Calculated properties

Crystal  Symmetry  System  Theory  Remark  Result
tetragonal AgAlCu  I4mm, no. 107  -  SCAN  -  average DOS within approximately ±0.4 eV of the Fermi level 0.228 states/eV per atom
hexagonal B2Mo  P63/mmc, no. 194  -  PBEsol  -  average DOS within approximately ±0.4 eV of the Fermi level 0.265 states/eV per atom
orthorhombic GePt  -  -  revPBE  -  average DOS within approximately ±0.4 eV of the Fermi level 0.286 states/eV per atom
cubic MoTa  Pm-3m, no. 221  1/1 SL  LDA  -  average DOS within approximately ±0.4 eV of the Fermi level 0.634 states/eV per atom; directionally averaged bare plasma frequency 8.236 eV; ρ0λ averaged over transport directions 6.619 10⁻¹⁶ Ω m²
orthorhombic AsNb2P  Imm2, no. 44  -  PBE  -  average DOS within approximately ±0.4 eV of the Fermi level 0.300 states/eV per atom
orthorhombic Ag2Mo4NiPt  Pmm2, no. 25  1/1 SL  PW91  -  average DOS within approximately ±0.4 eV of the Fermi level 0.765 states/eV per atom
monoclinic HfS2SeTeZr  Pm, no. 6  2/2 SL  LDA  -  average DOS within approximately ±0.4 eV of the Fermi level 0.204 states/eV per atom
rhombohedral C2TiV  R-3m, no. 166  -  PBE  -  average DOS within approximately ±0.4 eV of the Fermi level 0.406 states/eV per atom
hexagonal MoN  P63/mmc, no. 194  -  optB88-vdW  -  average DOS within approximately ±0.4 eV of the Fermi level 0.426 states/eV per atom
orthorhombic AgCu2Sn  Pmm2, no. 25  -  PBE  -  average DOS within approximately ±0.4 eV of the Fermi level 0.268 states/eV per atom
orthorhombic C2NiY  Amm2, no. 38  -  PBE  -  average DOS within approximately ±0.4 eV of the Fermi level 0.311 states/eV per atom
orthorhombic PbSiTi2  Pmmm, no. 47  -  r2SCAN  doubtful: the cell's symmetry or starting geometry may have kept it from a lower structure  average DOS within approximately ±0.4 eV of the Fermi level 0.611 states/eV per atom